compound & case & theory & remark & effective coordination number in cation layer 1 (counted from the surface, mean of both faces) & effective coordination number in cation layer 2 (counted from the surface, mean of both faces) & effective coordination number in cation layer 3 (counted from the surface, mean of both faces) \\
\hline
vacuum-separated Hf$_{0.5}$Zr$_{0.5}$O$_2$ (111) slab containing 5 cation layers and constructed from the monoclinic structure (space group P21/c) & Hf and Zr in alternate planes, with 1 HF taken up on each face per 49 Å² cell & r2SCAN+rVV10 & not checked against measurements & 5.9 & 6.6 & 6.7 \\
t-HfO$_2$ (001) slab in vacuum (P42/nmc, 6 cation layers) & indexed on a 3.6 × 3.6 × 5.2 Å cell, at -3% biaxial strain, bare & r2SCAN+rVV10 & not checked against measurements & 4.7 & 5.9 & 6.3 \\